* C₁₅H₁₅ClN₄O₄ (P-1, no. 2): r2SCAN+rVV10 shifted to the HSE06 gap calculated optical absorption onset relative to Eg 0.04 eV, photon energy at which the direct absorption coefficient reaches 10 μm⁻¹ 2.27 eV, linear absorption coefficient (direct transitions, 589 nm) 0.00 per μm, theoretical maximum power conversion efficiency of a 0.5 μm thick solar cell from direct absorption 16.2 %
* La₂SbS₅Br (Pnma, no. 62): r2SCAN shifted to the HSE06 gap calculated optical absorption onset relative to Eg 0.08 eV, photon energy at which the direct absorption coefficient reaches 10 μm⁻¹ 2.24 eV, linear absorption coefficient (direct transitions, 589 nm) 0.00 per μm, theoretical maximum power conversion efficiency of a 0.5 μm thick solar cell from direct absorption 18.4 %
* Rb₃Er₃PaS₈ (R-3m, no. 166): r2SCAN+rVV10 shifted to the HSE06 gap (remark: 4f levels left out) calculated optical absorption onset relative to Eg 0.22 eV, photon energy at which the direct absorption coefficient reaches 10 μm⁻¹ 4.67 eV, linear absorption coefficient (direct transitions, 589 nm) 1.2 per μm, theoretical maximum power conversion efficiency of a 0.5 μm thick solar cell from direct absorption 14.1 %
* AsTeAt (P3m1, no. 156): r2SCAN shifted to the HSE06 gap + spin-orbit coupling calculated optical absorption onset relative to Eg 0.21 eV, photon energy at which the direct absorption coefficient reaches 10 μm⁻¹ 0.87 eV, linear absorption coefficient (direct transitions, 589 nm) 63 per μm, theoretical maximum power conversion efficiency of a 0.5 μm thick solar cell from direct absorption 15.8 %
* Ba₄AcIr₃O₁₂ (C2/m, no. 12): r2SCAN shifted to the HSE06 gap calculated optical absorption onset relative to Eg 0.04 eV, photon energy at which the direct absorption coefficient reaches 10 μm⁻¹ 1.40 eV, linear absorption coefficient (direct transitions, 589 nm) 12 per μm, theoretical maximum power conversion efficiency of a 0.5 μm thick solar cell from direct absorption 32.3 %
* BaBeAsH (P4/nmm, no. 129): r2SCAN shifted to the HSE06 gap calculated optical absorption onset relative to Eg 0.35 eV, photon energy at which the direct absorption coefficient reaches 10 μm⁻¹ 2.91 eV, linear absorption coefficient (direct transitions, 589 nm) 2.1 per μm, theoretical maximum power conversion efficiency of a 0.5 μm thick solar cell from direct absorption 22.0 %
* Na₃Sr₃Bi₂P (P-62m, no. 189): r2SCAN+rVV10 shifted to the HSE06 gap calculated optical absorption onset relative to Eg 0.33 eV, photon energy at which the direct absorption coefficient reaches 10 μm⁻¹ 2.03 eV, linear absorption coefficient (direct transitions, 589 nm) 10 per μm, theoretical maximum power conversion efficiency of a 0.5 μm thick solar cell from direct absorption 26.6 %
* LaZnPO (R-3m, no. 166): r2SCAN shifted to the HSE06 gap calculated optical absorption onset relative to Eg 0.50 eV, photon energy at which the direct absorption coefficient reaches 10 μm⁻¹ 2.89 eV, linear absorption coefficient (direct transitions, 589 nm) 0.025 per μm, theoretical maximum power conversion efficiency of a 0.5 μm thick solar cell from direct absorption 11.4 %
* AgNi₂AsO₆ (R3, no. 146): r2SCAN+U shifted to the HSE06 gap calculated optical absorption onset relative to Eg 0.02 eV, photon energy at which the direct absorption coefficient reaches 10 μm⁻¹ 1.25 eV, linear absorption coefficient (direct transitions, 589 nm) 57 per μm, theoretical maximum power conversion efficiency of a 0.5 μm thick solar cell from direct absorption 32.6 %
* BaPb₂P₂ (R-3m, no. 166): r2SCAN+rVV10 shifted to the HSE06 gap calculated optical absorption onset relative to Eg 0.46 eV, photon energy at which the direct absorption coefficient reaches 10 μm⁻¹ 1.68 eV, linear absorption coefficient (direct transitions, 589 nm) 15 per μm, theoretical maximum power conversion efficiency of a 0.5 μm thick solar cell from direct absorption 7.8 %
* Cs6O2BrCl (R3): r2SCAN+rVV10 shifted to the HSE06 gap calculated optical absorption onset relative to Eg 1.28 eV, photon energy at which the direct absorption coefficient reaches 10 μm⁻¹ 4.49 eV, linear absorption coefficient (direct transitions, 589 nm) 0.47 per μm, theoretical maximum power conversion efficiency of a 0.5 μm thick solar cell from direct absorption 10.2 %
* Mg2ScWO6 (P1): r2SCAN+U shifted to the HSE06 gap calculated optical absorption onset relative to Eg 0.08 eV, photon energy at which the direct absorption coefficient reaches 10 μm⁻¹ 4.46 eV, linear absorption coefficient (direct transitions, 589 nm) 2.4 per μm, theoretical maximum power conversion efficiency of a 0.5 μm thick solar cell from direct absorption 17.3 %
* LiIn3As2Se2 (P-4m2): r2SCAN+rVV10 shifted to the HSE06 gap calculated optical absorption onset relative to Eg 0.07 eV, photon energy at which the direct absorption coefficient reaches 10 μm⁻¹ 2.35 eV, linear absorption coefficient (direct transitions, 589 nm) 6.7 per μm, theoretical maximum power conversion efficiency of a 0.5 μm thick solar cell from direct absorption 30.5 %
* Sr₅Bi₂O₂ (P4/mmm, no. 123): r2SCAN shifted to the HSE06 gap + spin-orbit coupling calculated optical absorption onset relative to Eg 0.18 eV, photon energy at which the direct absorption coefficient reaches 10 μm⁻¹ 1.83 eV, linear absorption coefficient (direct transitions, 589 nm) 13 per μm, theoretical maximum power conversion efficiency of a 0.5 μm thick solar cell from direct absorption 19.5 %
* PuBr₃Cl (Imma, no. 74): r2SCAN+rVV10 shifted to the HSE06 gap calculated optical absorption onset relative to Eg 0.15 eV, photon energy at which the direct absorption coefficient reaches 10 μm⁻¹ 2.48 eV, linear absorption coefficient (direct transitions, 589 nm) 4.5 per μm, theoretical maximum power conversion efficiency of a 0.5 μm thick solar cell from direct absorption 23.2 %
* Cs₂Hg₃Se₄ (Ibam, no. 72): r2SCAN+rVV10 shifted to the HSE06 gap calculated optical absorption onset relative to Eg 0.18 eV, photon energy at which the direct absorption coefficient reaches 10 μm⁻¹ 3.18 eV, linear absorption coefficient (direct transitions, 589 nm) 0.00 per μm, theoretical maximum power conversion efficiency of a 0.5 μm thick solar cell from direct absorption 13.7 %